DFT results

Q: What does r²SCAN+rVV10 give for lithium indium telluride (LiInTe₂) (P3m1)?
A: The formation enthalpy is -0.65 eV per atom.

Q: What does PET-OMat-S (machine-learned potential) give for Sn₄Se₃Te (R3̄m) (+1.5% biaxial strain in the (0001) plane, other dimensions held)?
A: The total energy per atom referenced to zero strain is 3.857 meV atom⁻¹ and the mean in-plane stress σ∥ (positive = tensile) is 1.382 GPa.

Q: What does HSE06 give for Ca₃Sn₂PbTe₆ (C2/m) (-0.5% biaxial strain in the (001) plane)?
A: The longest Te–neighbour distance in the first coordination sphere is 3.246 angstrom and the ε⊥ (normal to the (001) plane) is 0.307 %.

Task: estimate the PET-OMAD-S (machine-learned potential) result for AgCuZn₂ (P4/mmm).
Answer: modulus of rigidity (Hill average) 30.61 GPa, VRH Young's modulus 84.30 GPa, elastic constant C11 132.7 GPa, elastic constant C12 101.2 GPa, elastic constant C13 111.3 GPa and elastic constant C33 117.6 GPa

Q: What does PBEsol give for Au2Ag3 (C2/m)?
A: The volume per atom is 16.8 Å3/atom.

Q: What does PBEsol give for AgScS2 (P-4m2)?
A: The directional harmonic mean hole mass ⟨1/mh*⟩⁻¹ is 0.974 m₀, the modulus of rigidity (Hill average) is 8.95 GPa, the VRH Young's modulus is 25.67 GPa, the elastic constant C11 is 92.00 GPa and the elastic constant C12 is 57.45 GPa.

Task: estimate the HSE06 result for MgPdTe (F-43m).
Answer: electronic density of states near the Fermi level (within about 0.2 eV) 0.027 states/eV per atom

Q: What does PBEsol+DMFT give for Ba₂TiSnSe₆ (Fm3̄m)?
A: The largest paramagnetic-state d-shell local moment at long times is 0.038 μ_B, the max. instantaneous d moment is 1.478 μ_B and the quasiparticle mass renormalization is 1.020.

Q: What does LDA give for Al₅P₂AsN₂ (I4̄m2) (at 6 GPa) (remark: without LO-TO splitting)?
A: The top zone-centre optical mode is 670 cm⁻¹.

Task: estimate the TM result for KNaO (P4/nmm).
Answer: theoretical band gap Eg 2.30 eV

Q: What does HSE06 give for ScHfRhZn (P4mm) (remark: doubtful)?
A: The electronic density of states near the Fermi level (within about 0.2 eV) is 0.598 states/eV per atom and the mean Fermi velocity ⟨vF⟩ is 3.569 10⁵ m/s.

Q: What does SCAN+rVV10 give for Hf₂Ir₂BiSb (P4̄m2)?
A: The volume per atom is 20.7 Å3/atom.